Calculated properties

RbSb2Po4 (P-1), H_i defect, in the growth that favours it most by r2SCAN+rVV10 with HSE06 band edges (remark: further charges may be stable) => formation energy (EF = Eg/2) 1.53 eV
Cu2GaAlSe4 (I-42m), Al on Ga's site, in the growth that favours it most by r2SCAN with HSE06 band edges => formation energy (EF = Eg/2) -0.01 eV
Au2O(SeO3)2 (Pba2), N_O defect, site 4c at 0.12 0.62 0.36, in equilibrium with the phases into which the crystal would decompose by r2SCAN+rVV10 with HSE06 band edges => formation energy (EF = Eg/2) 4.43 eV
Ag2HgGeS4 (Pc), N_S defect, site 2a at 0.61 0.12 0.99, in the growth that favours it most by r2SCAN with HSE06 band edges (remark: further charges may be stable) => formation energy (EF = Eg/2) 3.14 eV
Pr5Si2O8(SeO3)3F (P-1), S_F defect, in the growth that favours it most by r2SCAN with HSE06 band edges (remark: further charges may be stable) => formation energy (EF = Eg/2) 4.75 eV
MgZn3S4 (I-42m), Mg vacancy, in the growth that favours it most by r2SCAN with HSE06 band edges (remark: further charges may be stable) => formation energy (EF = Eg/2) 1.40 eV
K4(H2P2O7)2·H2O (C2/c), Vac_H defect, site 8f at 0.09 0.3 0.65, in the growth that favours it most by r2SCAN with HSE06 band edges (remark: further charges may be stable) => formation energy (EF = Eg/2) 0.05 eV
Li2(OH)I (Pnma), O vacancy, in the growth that favours it most by r2SCAN with HSE06 band edges (remark: further charges may be stable) => formation energy (EF = Eg/2) 1.82 eV
Cu2HgSnTe2Se2 (C2), Vac_Hg defect, in the growth that favours it most by r2SCAN+rVV10 with HSE06 band edges => formation energy (EF = Eg/2) 0.99 eV
ordered Ga0.75Al0.25N (P-43m), Mg_Al defect, in the growth that favours it most by r2SCAN with HSE06 band edges (remark: further charges may be stable) => formation energy (EF = Eg/2) 1.02 eV
Te2Se (P63mc), Sb_Se defect, in the growth that favours it most by r2SCAN+rVV10 with HSE06 band edges (remark: further charges may be stable) => formation energy (EF = Eg/2) 1.36 eV
CuInZrSe3 (Cmcm), Al_Zr defect, in the growth that favours it most by r2SCAN with HSE06 band edges => formation energy (EF = Eg/2) 0.86 eV
B6P (R-3m), Vac_B defect, site 18h at 0.1 0.9 0.38, in the growth that favours it most by r2SCAN with HSE06 band edges => formation energy (EF = Eg/2) 4.74 eV
ZB InAs, vanadium atom occupying an In lattice site, in the growth that favours it most by r2SCAN+rVV10 with HSE06 band edges => formation energy (EF = Eg/2) 1.24 eV
ordered Cd0.2Zn0.8Te0.8S0.2 (Imm2), N_S defect, in the growth that favours it most by r2SCAN+rVV10 with HSE06 band edges => formation energy (EF = Eg/2) 1.38 eV
ordered ZnSe0.875S0.125 (F-43m), F_S defect, in the growth that favours it most by r2SCAN with HSE06 band edges => formation energy (EF = Eg/2) 0.99 eV
Cs4Mg3H10 (Cmce), H_i defect, in equilibrium with the phases into which the crystal would decompose by r2SCAN with HSE06 band edges => formation energy (EF = Eg/2) 1.30 eV
V2WO8 (Cm), H_i defect, in the growth that favours it most by r2SCAN with HSE06 band edges (remark: further charges may be stable) => formation energy (EF = Eg/2) -0.93 eV
Ba2BN2F (Pnma), La_Ba defect, site 4c at 0.03 0.25 0.17, in the growth that favours it most by r2SCAN with HSE06 band edges => formation energy (EF = Eg/2) -0.58 eV
CuAu-I ordered In0.5Ga0.5As (P-4m2), Mg_Ga defect, in the growth that favours it most by r2SCAN+rVV10 with HSE06 band edges => formation energy (EF = Eg/2) 0.33 eV
stannite Cu2CdGeSe4, Li_Cd defect, in the growth that favours it most by r2SCAN with HSE06 band edges => formation energy (EF = Eg/2) 0.25 eV
PrOBr (P4/nmm), Pr_i defect, in the growth that favours it most by r2SCAN+rVV10 with HSE06 band edges => formation energy (EF = Eg/2) 4.12 eV
CoP3 (Im-3), As_P defect, in the growth that favours it most by r2SCAN with HSE06 band edges => formation energy (EF = Eg/2) 0.18 eV
cubic BAs (F-43m), As_B defect, in the growth that favours it most by r2SCAN with HSE06 band edges (remark: further charges may be stable) => formation energy (EF = Eg/2) 3.61 eV